First-principles data

- Pb<sub>4</sub>S<sub>3</sub>Se(010) (No. 11), 6.3 Å film: LDA (remark: doubtful: it includes the strain energy of another functional's geometry) surface energy 0.56 J/m²
- LaTi2Rh2 (I4/mmm), (100) surface, 8.5 Å film: HSE06 (remark: doubtful: it includes the strain energy of another functional's geometry) surface energy 1.67 J/m²